crystal	space group	system	functional	remark	result
OH-terminated α-cristobalite SiO$_{2}$(101) with 4.9 single Si-OH groups per nm²	-	band of the Si-O stretch of OH bonded to Si (mixed with the motion of the slab's own bonds; one mode per cell) at the reacting site after the step O-HfCl3* + NH3 → O-HfCl2(NH2)* + HCl (earlier: HfCl4 binds at O-H and loses Cl as HCl), 1.6 nm² per periodic cell	r2SCAN+rVV10	such values missed their lab check in r2SCAN+rVV10; the product may have lower forms	harmonic vibrational frequency 971 1/cm; harmonic vibrational frequency upon H-to-D isotopic substitution 968 1/cm
diamond cubic Si	No. 227	defect pair of a H interstitial and a substitutional N atom, charge 0, C3v symmetry, local vibrational mode: the highest of 3, mainly a stretch of Si-H	PBEsol at r2SCAN's lattice	-	harmonic vibrational frequency (64-site supercell, single k-point) 2077 1/cm
β-N$_{4}$Si$_{3}$	-	defect pair of a H interstitial and an Al-for-Si substitution, charge 0, C1 symmetry, local vibrational mode: the highest of 5, mainly a stretch of N-H	PBEsol at r2SCAN's lattice	rough, as the stretch pulls hard on its neighbours	harmonic frequency 2458 1/cm
hydroxyl-terminated α-Al$_{2}$O$_{3}$(0001) (15.3 μ-OH/nm²)	-	band of the O-H stretch of hydrogen-bonded OH bonded to two Al and Hf (2 modes per cell) at the reacting site after the step O-H* + HfCl4 → O-HfCl3* + HCl, 1.4 nm² per periodic cell	DFT (PBEsol)	such values missed their lab check in r2SCAN+rVV10; the product may have lower forms	harmonic band position averaged over modes with intensities as weights 3170 1/cm
HfO$_{2}$($\bar{1}$11) (monoclinic, hydroxylated, terminal OH 2.3/nm², bridging OH 2.3/nm²)	-	band of the Hf-Cl stretch of Cl bonded to two Hf (one mode per cell) at the reacting site after the step O-H* + O-HfCl3* → (O)2HfCl2* + HCl (earlier: HfCl4 binds at O-H and loses Cl as HCl), 1.3 nm² per periodic cell	DFT (PBEsol)	such values missed their lab check in r2SCAN+rVV10; the product may have lower forms	harmonic vibrational frequency 349 1/cm